| Compound | Space group | Case | Theory | Remark | Result |
|---|---|---|---|---|---|
| NbFeSr2O6 | C2/m | +2.4% strain along [010], no Poisson relaxation | DFT-r2SCAN | not the ground state | largest spin moment on one atom 4.067 μB; energy relative to the unstrained cell 6.272 meV/atom; uniaxial stress, positive in tension 6.539 GPa |
| C4H12Cl2CoN20 | P4nc | - | vdW-DF | - | largest spin moment on one atom 0.901 μB |
| Sm3S4 | I-43d | - | DFT-r2SCAN | - | largest spin moment on one atom 5.139 μB |
| InCoMn2N | P4/mmm | -2% isotropic strain within the (001) plane | DFT-HSE06 | - | largest spin moment on one atom 3.309 μB |
| PdFeCl4 | I-4 | spins parallel | DFT-r2SCAN | - | largest spin moment on one atom 3.575 μB |
| Cs3FeO4 | I4/mmm | - | DFT-r2SCAN | - | largest spin moment on one atom 3.063 μB |
| CrAs2S4 | P-1 | - | BEEF-vdW | - | largest spin moment on one atom 3.202 μB |
| NiV2O6 | Cmmm | on the lattice of NiTa2O6 | DFT-HSE06 | - | largest spin moment on one atom 1.740 μB |